With r2SCAN, we obtain for hexagonal B4 Hf3 In1 [P-6m2] a G-modulus of 142 GPa and a Young modulus of 338 GPa.

With r2SCAN, we obtain for rhombohedral As1 Bi1 Sn1 Te1 [R3m] a G-modulus of 21 GPa and a Young modulus of 52 GPa.

Calculations on orthorhombic Cd2 Sb2 Sr1 [Pnma] with r2SCAN+rVV10 yield a G-modulus of 15 GPa and a Young modulus of 41 GPa.

Calculations on YCuS2 [P3m1] with r2SCAN yield a G-modulus of 37 GPa and a Young modulus of 97 GPa.

With r2SCAN+U, we obtain for Mg2CrTa2O8 [P-1] a G-modulus of 62 GPa and a Young modulus of 160 GPa.

Calculations on orthorhombic Cu2 Gd2 O5 [Pbam] with r2SCAN yield a G-modulus of 51 GPa and a Young modulus of 138 GPa.

Calculations on MgV2Ir3Sb3 [Imm2] with r2SCAN yield a G-modulus of 64 GPa and a Young modulus of 170 GPa.

With r2SCAN+rVV10, we obtain for Tl3SbS3 [R3m] a G-modulus of 11 GPa and a Young modulus of 29 GPa.

With r2SCAN, we obtain for orthorhombic Ca1 I1 Mn1 N1 [Pmmn] a G-modulus of 21 GPa and a Young modulus of 51 GPa.

With r2SCAN, we obtain for hexagonal Be1 Ge1 Ti1 [P6_3/mmc] a G-modulus of 98 GPa and a Young modulus of 236 GPa.

With PBEsol, we obtain for trigonal C1 N3 Ta4 [P-3m1] a G-modulus of 222 GPa and a Young modulus of 551 GPa.

With r2SCAN+rVV10, we obtain for rhombohedral Bi6 O12 Ta1 [R-3] a G-modulus of 29 GPa and a Young modulus of 78 GPa.

Calculations on orthorhombic bismuth pyrotitanate (Bi2Ti2O7) [Ima2] with r2SCAN+rVV10 yield a G-modulus of 35 GPa and a Young modulus of 96 GPa.

With r2SCAN+rVV10, we obtain for orthorhombic ordered K1.5Na0.5MgSiO4 [Pca2_1] a G-modulus of 37 GPa and a Young modulus of 93 GPa.

With r2SCAN, we obtain for MoZnAl2 [I4/mmm] a G-modulus of 114 GPa and a Young modulus of 274 GPa.

Calculations on cubic Li1 N1 O3 Y3 [Pm-3m] with r2SCAN yield a G-modulus of 105 GPa and a Young modulus of 258 GPa.

With r2SCAN, we obtain for orthorhombic Co1 Os1 Re3 [Cmcm] a G-modulus of 190 GPa and a Young modulus of 483 GPa.

With r2SCAN+D4, we obtain for monoclinic ordered GeSe0.5S0.5 [P2_1/m] a G-modulus of 20 GPa and a Young modulus of 49 GPa.

Calculations on monoclinic beryllium diphosphide (BeP2) [P2_1/c] with r2SCAN yield a G-modulus of 68 GPa and a Young modulus of 162 GPa.

With r2SCAN+rVV10, we obtain for orthorhombic Rb2 Sn1 Te4 [Pnma] a G-modulus of 10 GPa and a Young modulus of 26 GPa.

Calculations on orthorhombic dicobalt phosphide with r2SCAN yield a G-modulus of 87 GPa and a Young modulus of 229 GPa.

With r2SCAN, we obtain for triclinic As1 K1 O7 P2 [P-1] a G-modulus of 13 GPa and a Young modulus of 30 GPa.

With r2SCAN+U, we obtain for CoAl2BO6 [Pnma] a G-modulus of 126 GPa and a Young modulus of 318 GPa.

With r2SCAN, we obtain for Tl3In3Se2S4 [C2/m] a G-modulus of 24 GPa and a Young modulus of 62 GPa.